DFT results

compound	space group	functional	result
As2 Ca1 K2 Mg1	No. 115	r²SCAN+rVV10	principal component of the electric field gradient at the arsenic site -11.8 ×10²¹ V/m²; As-site field-gradient asymmetry parameter 0.65; absolute value of the nuclear quadrupole coupling constant of arsenic 88.8 MHz; position of the highest-frequency peak in the arsenic NQR spectrum 47.5 MHz
Pd1 Rh1 Si2 Sr1	No. 119	DFT (r2SCAN)	principal component of the electric field gradient at the strontium site -2.68 ×10²¹ V/m²; Sr-site field-gradient asymmetry parameter 0.00; absolute value of the nuclear quadrupole coupling constant of strontium 19.8 MHz; position of the highest-frequency peak in the strontium NQR spectrum 3.30 MHz; principal component of the electric field gradient at the rhodium site -4.24 ×10²¹ V/m²; Rh-site field-gradient asymmetry parameter 0.00
KAgCdSe2	Cmme	r²SCAN+rVV10	principal component of the electric field gradient at the cadmium site 4.50 ×10²¹ V/m²; Cd-site field-gradient asymmetry parameter 0.96; principal component of the electric field gradient at the selenium site 9.61 ×10²¹ V/m²; Se-site field-gradient asymmetry parameter 0.63
YNiCuAl	R3m	DFT (r2SCAN)	principal component of the electric field gradient at the yttrium site -6.04 ×10²¹ V/m²; Y-site field-gradient asymmetry parameter 0.00; principal component of the electric field gradient at the nickel site 5.48 ×10²¹ V/m²; Ni-site field-gradient asymmetry parameter 0.00; absolute value of the nuclear quadrupole coupling constant of nickel 21.5 MHz; position of the highest-frequency peak in the nickel NQR spectrum 10.7 MHz
Al3 Ca2 Ir1	No. 194	DFT (r2SCAN)	principal component of the electric field gradient at the calcium site 2.64 ×10²¹ V/m²; Ca-site field-gradient asymmetry parameter 0.00; absolute value of the nuclear quadrupole coupling constant of calcium 2.60 MHz; position of the highest-frequency peak in the calcium NQR spectrum 0.558 MHz; principal component of the electric field gradient at the aluminum site -2.48 ×10²¹ V/m²; Al-site field-gradient asymmetry parameter 0.42
Co1 V3 Zr2	No. 38	DFT (r2SCAN)	principal component of the electric field gradient at the cobalt site 1.39 ×10²¹ V/m²; Co-site field-gradient asymmetry parameter 0.69; absolute value of the nuclear quadrupole coupling constant of cobalt 14.1 MHz; position of the highest-frequency peak in the cobalt NQR spectrum 2.87 MHz
C$_9$H$_{10}$BF$_4$NO$_2$	No. 2	r²SCAN+rVV10	principal component of the electric field gradient at the boron site 0.37 ×10²¹ V/m²; B-site field-gradient asymmetry parameter 0.44; absolute value of the nuclear quadrupole coupling constant of boron 0.363 MHz; position of the highest-frequency peak in the boron NQR spectrum 0.188 MHz; principal component of the electric field gradient at the nitrogen site 2.42 ×10²¹ V/m²; N-site field-gradient asymmetry parameter 0.46
C$_{18}$H$_{20}$O	No. 2	r²SCAN+rVV10	principal component of the electric field gradient at the oxygen site 17.6 ×10²¹ V/m²; O-site field-gradient asymmetry parameter 0.73; absolute value of the nuclear quadrupole coupling constant of oxygen 10.9 MHz; position of the highest-frequency peak in the oxygen NQR spectrum 3.02 MHz
B1 F1 H4 N1 O4 P1	No. 198	DFT (r2SCAN)	principal component of the electric field gradient at the nitrogen site 0.183 ×10²¹ V/m²; N-site field-gradient asymmetry parameter 0.00; absolute value of the nuclear quadrupole coupling constant of nitrogen 0.091 MHz; position of the highest-frequency peak in the nitrogen NQR spectrum 0.068 MHz; principal component of the electric field gradient at the boron site 0.146 ×10²¹ V/m²; B-site field-gradient asymmetry parameter 0.00
Cd1 Se2 Zn1	No. 122	r²SCAN+rVV10	principal component of the electric field gradient at the selenium site -1.53 ×10²¹ V/m²; Se-site field-gradient asymmetry parameter 0.29
C13H10Cl2O3S	P-1	r²SCAN+rVV10	principal component of the electric field gradient at the sulfur site 8.58 ×10²¹ V/m²; S-site field-gradient asymmetry parameter 0.13; absolute value of the nuclear quadrupole coupling constant of sulfur 14.4 MHz; position of the highest-frequency peak in the sulfur NQR spectrum 7.22 MHz
Au1 K5 O2	No. 63	r²SCAN+rVV10	principal component of the electric field gradient at the oxygen site -1.19 ×10²¹ V/m²; O-site field-gradient asymmetry parameter 0.53; absolute value of the nuclear quadrupole coupling constant of oxygen 0.739 MHz; position of the highest-frequency peak in the oxygen NQR spectrum 0.211 MHz
Hg3ZrSe2Cl6	P-3m1	r²SCAN+rVV10	principal component of the electric field gradient at the chlorine site 6.55 ×10²¹ V/m²; Cl-site field-gradient asymmetry parameter 0.37; absolute value of the nuclear quadrupole coupling constant of chlorine 12.9 MHz; position of the highest-frequency peak in the chlorine NQR spectrum 6.62 MHz
Fe1 Rh3 Zn2	No. 123	DFT (r2SCAN)	principal component of the electric field gradient at the iron site 0.68 ×10²¹ V/m²; Fe-site field-gradient asymmetry parameter 0.00; principal component of the electric field gradient at the zinc site -0.27 ×10²¹ V/m²; Zn-site field-gradient asymmetry parameter 0.00; absolute value of the nuclear quadrupole coupling constant of zinc 0.805 MHz; position of the highest-frequency peak in the zinc NQR spectrum 0.242 MHz
Fe1 Rh4 Zn3	No. 47	DFT (r2SCAN)	principal component of the electric field gradient at the iron site 1.47 ×10²¹ V/m²; Fe-site field-gradient asymmetry parameter 0.17
Mn1 Ta2 V3	No. 166	DFT (r2SCAN)	principal component of the electric field gradient at the tantalum site -7.93 ×10²¹ V/m²; Ta-site field-gradient asymmetry parameter 0.00; absolute value of the nuclear quadrupole coupling constant of tantalum 608 MHz; position of the highest-frequency peak in the tantalum NQR spectrum 130 MHz; principal component of the electric field gradient at the vanadium site -0.79 ×10²¹ V/m²; V-site field-gradient asymmetry parameter 0.19
Fe1 Hf1 Mg2 Rh4	No. 123	DFT (r2SCAN)	principal component of the electric field gradient at the iron site 0.06 ×10²¹ V/m²; Fe-site field-gradient asymmetry parameter 0.00; principal component of the electric field gradient at the rhodium site -3.29 ×10²¹ V/m²; Rh-site field-gradient asymmetry parameter 0.67
Bi1 La6 Sn1	No. 123	DFT (r2SCAN)	principal component of the electric field gradient at the tin site -0.22 ×10²¹ V/m²; Sn-site field-gradient asymmetry parameter 0.00; principal component of the electric field gradient at the bismuth site -0.62 ×10²¹ V/m²; Bi-site field-gradient asymmetry parameter 0.00; absolute value of the nuclear quadrupole coupling constant of bismuth 6.35 MHz; position of the highest-frequency peak in the bismuth NQR spectrum 1.06 MHz
Ni2 Se1 Ta1 Te2	No. 11	r²SCAN+rVV10	principal component of the electric field gradient at the tantalum site -13.2 ×10²¹ V/m²; Ta-site field-gradient asymmetry parameter 0.22; absolute value of the nuclear quadrupole coupling constant of tantalum 1010 MHz; position of the highest-frequency peak in the tantalum NQR spectrum 215 MHz; principal component of the electric field gradient at the selenium site 12.4 ×10²¹ V/m²; Se-site field-gradient asymmetry parameter 0.14
As1 Ce1 La1 O2	No. 107	DFT (r2SCAN)	principal component of the electric field gradient at the lanthanum site 2.46 ×10²¹ V/m²; La-site field-gradient asymmetry parameter 0.00; absolute value of the nuclear quadrupole coupling constant of lanthanum 12.2 MHz; position of the highest-frequency peak in the lanthanum NQR spectrum 2.62 MHz; principal component of the electric field gradient at the arsenic site -5.28 ×10²¹ V/m²; As-site field-gradient asymmetry parameter 0.00
Cs2 Pt1 Se1 Te1	No. 44	r²SCAN+rVV10	principal component of the electric field gradient at the selenium site -22.4 ×10²¹ V/m²; Se-site field-gradient asymmetry parameter 0.41
Br4 Fr1	No. 14	r²SCAN+rVV10	principal component of the electric field gradient at the francium site 4.85 ×10²¹ V/m²; Fr-site field-gradient asymmetry parameter 0.96
Ge2 La6 P1 S3	No. 12	r²SCAN+rVV10	principal component of the electric field gradient at the phosphorus site 0.77 ×10²¹ V/m²; P-site field-gradient asymmetry parameter 0.60
C$_{12}$H$_8$Br$_2$GeN$_2$	No. 15	r²SCAN+rVV10	principal component of the electric field gradient at the nitrogen site -4.12 ×10²¹ V/m²; N-site field-gradient asymmetry parameter 0.24; absolute value of the nuclear quadrupole coupling constant of nitrogen 2.04 MHz; position of the highest-frequency peak in the nitrogen NQR spectrum 1.65 MHz; principal component of the electric field gradient at the germanium site -12.3 ×10²¹ V/m²; Ge-site field-gradient asymmetry parameter 0.45